## RuO₂ in P4₂/mnm, interstitial H, most favorable position, H 1-fold coordinated by O, with respect to H in gaseous H₂
r²SCAN+rVV10 on rescaled r²SCAN geometries results
remark: not checked against measurements; run without spin, though r2SCAN would give the crystal moments
solution energy (without zero-point energy): -0.27 eV
solution energy (with zero-point energy from r2SCAN): -0.08 eV

## TiSi₂ in Fddd, Mg incorporated on the Ti sublattice, rich conditions defined by equilibrium with the elemental solids or by vacancy formation energies falling to zero, other intermetallic or compound phases disregarded
optB86b-vdW on r²SCAN geometries results
remark: not checked against measurements
solution energy (Ti-rich, Mg from bulk Mg): 2.91 eV
solution energy (Si-rich, Mg from bulk Mg): 1.26 eV

## silicon-rich a-SiN:H ([H] = 13 at.%, cell composition Si₅₂N₅₆H₁₆), one H2O molecule, min.-energy site, 1 cell, d(center–nearest atom) = 2.13 Å in pristine glass, min. contact d(H···H) = 1.71 Å
PBE0-D3(BJ) on r²SCAN+rVV10 geometries results
remark: not checked against measurements; the glass is a bond-switching model; for the intact gas, which may also react with the glass
solution energy (from the free gas, negative if bound): -0.70 eV

## amorphous TiO2, one H2O molecule, at one cell's lowest site, centred 2.39 Å from the nearest atom of the undisturbed glass, closest contact H to O 1.56 Å
r²SCAN on r²SCAN+rVV10 geometries results
remark: not checked against measurements; a learned potential made the glass; for the intact gas, which may also react with the glass
solution energy (from the free gas, negative if bound): -0.51 eV

## vitreous AlN, one Ar atom, at the minimum-energy site of one simulation cell, centre 1.99 Å from the closest atom of the guest-free glass, closest contact Ar···N = 2.60 Å
PBE0-D3(BJ) on r²SCAN+rVV10 geometries results
remark: not checked against measurements; a learned potential made the glass; bonds of the glass change
solution energy (from the free gas, negative if bound): 2.02 eV

## amorphous silicon oxycarbide with 9% C and no H (modelled as Si42C10O64), one H2 molecule, at one cell's lowest site, centred 2.92 Å from the nearest atom of the undisturbed glass, closest contact H to O 2.63 Å
r²SCAN on r²SCAN+rVV10 geometries results
remark: not checked against measurements; the glass is a bond-switching model
solution energy (from the free gas, negative if bound): -0.03 eV

## TiB2 in P6/mmm, W on Ti's site, rich limits set by the pure elements or spontaneous vacancies, ignoring other compounds
RPBE on r²SCAN geometries results
remark: not checked against measurements; may not be converged with the cell's size
solution energy (Ti-rich, W from bulk W): 2.01 eV
solution energy (B-rich, W from bulk W): -1.10 eV

## additional molybdenum atom in an amorphous Si-rich SiN:H matrix with 13 atomic percent hydrogen, in the 0 charge state, mean over the most stable site of each cell
r²SCAN+rVV10 on r²SCAN geometries results
remark: not checked against measurements; the glass is a bond-switching model
solution energy (against bulk Mo): 1.97 eV
solution energy (against a free Mo atom): -4.02 eV